r2SCAN meta-GGA gives HfTi6Sn4 [R-3m] a Hf-5d N(E_F) per eV per Hf atom of 0.53, a Ti-3d N(E_F) per eV per Ti atom of 0.84, a Sn-5s N(E_F) per eV per Sn atom of 0.010 and a Sn-5p N(E_F) per eV per Sn atom of 0.15.

r2SCAN meta-GGA gives monoclinic SrN2 [C2/c, No. 15] a density of states at the Fermi energy of 0.15 per eV per atom.

r²SCAN+rVV10 shifted to the HSE06 gap predicts that monoclinic Cu2NpBr6 [P2_1/c, No. 14] has a static index of refraction (electronic only) of 2.09, an ε_∞ of 4.36, an index of refraction at 589 nm of 2.29, a static electronic birefringence of 0.218, a Δn(589 nm) of 0.414 and a direct absorption edge (α = 1 μm⁻¹) of 2.33 eV.

r²SCAN+rVV10 predicts that monoclinic Ba3TlBr [P2_1/m, No. 11] has a bulk modulus B of 16 GPa.